Simulation summary

Within DD-r2SCANH with spin-orbit coupling, CdAl3PbAs5 [P1] is found to have a smallest vertical gap relative to the band gap Eg, both from DD-r2SCANH of 0.00 eV.
Y16CdSi11 [#81] was studied in r2SCAN (remark: the magnetic order is undecided), where its maximum local magnetic moment equals 0.14 μB, its saturation magnetisation μ_0M_s equals 0.03 T and its magnitude of the spin polarization at the Fermi level equals 50 %.